Calculated properties

HSE gives monoclinic (P21/c) ZrO2 with La on 12.5% of the cation sites, Ce on 6.25% of the cation sites and compensating vacancies on 3.12% of the O sites (stress-free, one quasi-random Zr26La4Ce2O62 cell) (remark: not checked against measurements) a short lattice constant of the pseudocubic cell of 5.243 Å, a length of the middle pseudocubic axis of 5.275 Å and a longest pseudocubic lattice parameter of 5.382 Å.